Computed values

* zirconium-doped wurtzite Al0.75Sc0.25N (6.25% of the cation sites) with 2.08% compensating cation vacancies, unstressed, one Al32Sc12Zr3N48 SQS, uniform polarity inversion across the flat-layer hexagonal state: DFT (LDA) (remark: the same calculation in r2SCAN+rVV10 missed its lab check; real films switch at far lower fields) intrinsic Ec from the steepest slope of the path (forward) 9.1 MV/cm, intrinsic coercive field from max. dE/dP along the path, backward switching 8.2 MV/cm
* AlN (wurtzite), Ca content 4.17% and Zr content 4.17% of cation sites, unstressed, one Al44Ca2Zr2N48 SQS, uniform polarity inversion across the flat-layer hexagonal state: r²SCAN+rVV10 (remark: this method missed its lab check; real films switch at far lower fields) intrinsic Ec from the steepest slope of the path (forward) 27.1 MV/cm, intrinsic coercive field from max. dE/dP along the path, backward switching 27.0 MV/cm
* polar orthorhombic (Pca21) ZrO2 with Ce on 6.25% of the cation sites, (001)-oriented film at -2% epitaxial strain, biaxial, one Zr30Ce2O64 special quasirandom structure, uniform switching in which polar layers become spacers and vice versa: DFT (LDA) (remark: the same calculation in r2SCAN+rVV10 missed its lab check; real films switch at far lower fields) intrinsic Ec from the steepest slope of the path (forward) 9.5 MV/cm, intrinsic coercive field from max. dE/dP along the path, backward switching 9.5 MV/cm
* vacancy-compensated Mg-doped Pca2₁ HfO2, Mg on 3.12% of cation sites and vacancies on 1.56% of O sites, (001) layer under equibiaxial strain of +3%, one Hf31MgO63 special quasi-random cell, domain-wall-free switching through Pbcm with oxygen displaced across the cation layers: DFT-PBEsol (remark: the same calculation in r2SCAN+rVV10 missed its lab check; real films switch at far lower fields) intrinsic Ec from the steepest slope of the path (forward) 16.7 MV/cm, intrinsic coercive field from max. dE/dP along the path, backward switching 16.5 MV/cm
* Pca2_1 HfO2:Si with 3.12% Si on the cation sublattice and 1.56% uncompensated O vacancies on the O sublattice, fully relaxed, one Hf31SiO63 SQS, uniform switching through the tetragonal P4_2/nmc structure: DFT (LDA) (remark: the same calculation in r2SCAN+rVV10 missed its lab check; real films switch at far lower fields) intrinsic Ec from the steepest slope of the path (forward) 16.6 MV/cm, intrinsic coercive field from max. dE/dP along the path, backward switching 13.5 MV/cm
* wurtzite-type GaN with yttrium substituted on 8.33% of the cation sites, ε = +1% (biaxial), (0001) film, Ga44Y4N48 SQS supercell, collective wurtzite-to-wurtzite inversion via the layered-hexagonal geometry: r²SCAN+rVV10 (remark: this method missed its lab check; real films switch at far lower fields) intrinsic Ec from the steepest slope of the path (forward) 37.9 MV/cm, intrinsic coercive field from max. dE/dP along the path, backward switching 37.8 MV/cm
* polar orthorhombic (Pca21) Hf0.5Zr0.5O2 with Ge on 6.25% of the cation sites, (111) layer under equibiaxial strain of -1%, one Hf15Zr15Ge2O64 special quasi-random cell, domain-wall-free switching through Pbcm with oxygen displaced across the cation layers: r²SCAN+rVV10 (remark: this method missed its lab check; real films switch at far lower fields) intrinsic Ec from the steepest slope of the path (forward) 17.5 MV/cm, intrinsic coercive field from max. dE/dP along the path, backward switching 17.9 MV/cm
* vacancy-compensated Al-doped Pca2₁ Hf0.5Zr0.5O2, Al on 6.25% of cation sites and vacancies on 1.56% of O sites, (111) layer under equibiaxial strain of 0%, one Hf15Zr15Al2O63 special quasi-random cell, domain-wall-free switching through Pbcm with oxygen displaced across the cation layers: DFT-r2SCAN (remark: the same calculation in r2SCAN+rVV10 missed its lab check; real films switch at far lower fields) intrinsic Ec from the steepest slope of the path (forward) 18.3 MV/cm, intrinsic coercive field from max. dE/dP along the path, backward switching 16.1 MV/cm
* vacancy-compensated Ca-doped Pca2₁ HfO2, Ca on 3.12% of cation sites and vacancies on 1.56% of O sites, (001) layer under equibiaxial strain of +3%, one Hf31CaO63 special quasi-random cell, domain-wall-free switching through Pbcm with oxygen displaced across the cation layers: DFT (LDA) (remark: the same calculation in r2SCAN+rVV10 missed its lab check; real films switch at far lower fields) intrinsic Ec from the steepest slope of the path (forward) 16.7 MV/cm, intrinsic coercive field from max. dE/dP along the path, backward switching 16.7 MV/cm
* vacancy-compensated Fe-doped Pca2₁ HfO2, Fe on 18.8% of cation sites and vacancies on 4.69% of O sites, zero pressure, single Hf26Fe6O61 SQS realization, uniform (no nucleation or domain walls) switching via Pbcm with through-plane O displacement past the cations: DFT-PBEsol (remark: the same calculation in r2SCAN+rVV10 missed its lab check; an electronic state is unsure; real films switch at far lower fields) intrinsic Ec from the steepest slope of the path (forward) 19.0 MV/cm, intrinsic coercive field from max. dE/dP along the path, backward switching 22.6 MV/cm
* columnar-ordered Sc-substituted wurtzite GaN (Sc on 41.7% of cation sites, filled columns parallel to the c axis), no applied stress, Ga28Sc20N48 supercell, polarization reversed uniformly by way of the layered hexagonal phase: DFT-PBEsol (remark: the same calculation in r2SCAN+rVV10 missed its lab check; real films switch at far lower fields) intrinsic Ec from the steepest slope of the path (forward) 15.2 MV/cm, intrinsic coercive field from max. dE/dP along the path, backward switching 15.2 MV/cm
* polar orthorhombic Hf0.5Zr0.5O2 (space group Pca2_1) with 12.5% of the cations replaced by La and 12.5% by Ta, fully relaxed, one Hf12Zr12La4Ta4O64 SQS, uniform switching through the tetragonal P4_2/nmc structure: DFT-PBEsol (remark: the same calculation in r2SCAN+rVV10 missed its lab check; the polar phase is strongly distorted; real films switch at far lower fields) intrinsic Ec from the steepest slope of the path (forward) 5.9 MV/cm, intrinsic coercive field from max. dE/dP along the path, backward switching 9.0 MV/cm
* polar o-HfO2 co-doped with cation-site Al (6.25%) and anion-site F (3.12%), all stresses relaxed to zero, one SQS model Hf30Al2O62F2, homogeneous (not domain-wall) switching with polar and spacer layers swapped: DFT-PBEsol (remark: the same calculation in r2SCAN+rVV10 missed its lab check; real films switch at far lower fields) intrinsic Ec from the steepest slope of the path (forward) 12.6 MV/cm, intrinsic coercive field from max. dE/dP along the path, backward switching 10.7 MV/cm
* wurtzite-type AlN with lutetium substituted on 16.7% of the cation sites, ε = +3% (biaxial), (0001) film, Al40Lu8N48 SQS supercell, collective wurtzite-to-wurtzite inversion via the layered-hexagonal geometry: r²SCAN+rVV10 (remark: this method missed its lab check; real films switch at far lower fields) intrinsic Ec from the steepest slope of the path (forward) 20.6 MV/cm, intrinsic coercive field from max. dE/dP along the path, backward switching 20.6 MV/cm
* AlN (wurtzite), Zn content 8.33% and Si content 8.33% of cation sites, ε = 0% (biaxial), (0001) film, Al40Zn4Si4N48 SQS supercell, collective wurtzite-to-wurtzite inversion via the layered-hexagonal geometry: DFT (LDA) (remark: the same calculation in r2SCAN+rVV10 missed its lab check; real films switch at far lower fields) intrinsic Ec from the steepest slope of the path (forward) 37.3 MV/cm, intrinsic coercive field from max. dE/dP along the path, backward switching 38.0 MV/cm
* polar orthorhombic (Pca21) ZrO2 with Ga on 6.25% of the cation sites and F on 3.12% of the anion sites, stress-free, one quasi-random Zr30Ga2O62F2 cell, uniform polarization reversal through the tetragonal structure: DFT-PBEsol (remark: the same calculation in r2SCAN+rVV10 missed its lab check; real films switch at far lower fields) intrinsic Ec from the steepest slope of the path (forward) 7.9 MV/cm, intrinsic coercive field from max. dE/dP along the path, backward switching 5.3 MV/cm
* polar o-phase of HfO2 (Pca2₁), (011)-oriented film under -2% epitaxial (biaxial) strain, coherent polarization switching through the tetragonal phase: DFT-r2SCAN (remark: the same calculation in r2SCAN+rVV10 missed its lab check; real films switch at far lower fields) intrinsic Ec from the steepest slope of the path (forward) 18.5 MV/cm, intrinsic coercive field from max. dE/dP along the path, backward switching 18.4 MV/cm
* polar o-phase of ZrO2 (Pca2₁), (001) film at +1% in-plane biaxial strain, single-domain switching, cross-plane oxygen motion through Pbcm: DFT-r2SCAN (remark: the same calculation in r2SCAN+rVV10 missed its lab check; real films switch at far lower fields) intrinsic Ec from the steepest slope of the path (forward) 14.7 MV/cm, intrinsic coercive field from max. dE/dP along the path, backward switching 14.7 MV/cm
* wurtzite-type GaN with lutetium substituted on 16.7% of the cation sites, ε = +2% (biaxial), (0001) film, Ga40Lu8N48 SQS supercell, collective wurtzite-to-wurtzite inversion via the layered-hexagonal geometry: DFT-PBEsol (remark: the same calculation in r2SCAN+rVV10 missed its lab check; real films switch at far lower fields) intrinsic Ec from the steepest slope of the path (forward) 28.0 MV/cm, intrinsic coercive field from max. dE/dP along the path, backward switching 28.3 MV/cm
* polar orthorhombic (Pca21) HfO2 with Sn on 18.8% of the cation sites, zero pressure, single Hf26Sn6O64 SQS realization, uniform (no nucleation or domain walls) switching via Pbcm with through-plane O displacement past the cations: DFT-r2SCAN (remark: the same calculation in r2SCAN+rVV10 missed its lab check; real films switch at far lower fields) intrinsic Ec from the steepest slope of the path (forward) 17.3 MV/cm, intrinsic coercive field from max. dE/dP along the path, backward switching 17.0 MV/cm
* polar orthorhombic (Pca21) HfO2 with Ti on 6.25% of the cation sites, (001) thin film, in-plane biaxial strain -2%, one Hf30Ti2O64 quasirandom supercell, homogeneous ferroelectric switching with the path passing through the tetragonal polymorph: DFT (LDA) (remark: the same calculation in r2SCAN+rVV10 missed its lab check; real films switch at far lower fields) intrinsic Ec from the steepest slope of the path (forward) 20.0 MV/cm, intrinsic coercive field from max. dE/dP along the path, backward switching 20.2 MV/cm
* vacancy-compensated Al-doped Pca2₁ HfO2, Al on 6.25% of cation sites and vacancies on 1.56% of O sites, (001)-oriented film at -1% epitaxial strain, biaxial, one Hf30Al2O63 special quasirandom structure, uniform switching in which polar layers become spacers and vice versa: DFT-PBEsol (remark: the same calculation in r2SCAN+rVV10 missed its lab check; real films switch at far lower fields) intrinsic Ec from the steepest slope of the path (forward) 10.8 MV/cm, intrinsic coercive field from max. dE/dP along the path, backward switching 8.6 MV/cm
* vacancy-compensated Be-doped Pca2₁ HfO2, Be on 3.12% of cation sites and vacancies on 1.56% of O sites, fully relaxed, one Hf31BeO63 SQS, uniform switching through the tetragonal P4_2/nmc structure: DFT-r2SCAN (remark: the same calculation in r2SCAN+rVV10 missed its lab check; the tetragonal structure is distorted; real films switch at far lower fields) intrinsic Ec from the steepest slope of the path (forward) 14.2 MV/cm, intrinsic coercive field from max. dE/dP along the path, backward switching 13.9 MV/cm
* wurtzite-type AlN with gallium substituted on 33.3% of the cation sites, unstressed, one Al32Ga16N48 SQS, uniform polarity inversion across the flat-layer hexagonal state: DFT (LDA) (remark: the same calculation in r2SCAN+rVV10 missed its lab check; real films switch at far lower fields) intrinsic Ec from the steepest slope of the path (forward) 37.2 MV/cm, intrinsic coercive field from max. dE/dP along the path, backward switching 37.2 MV/cm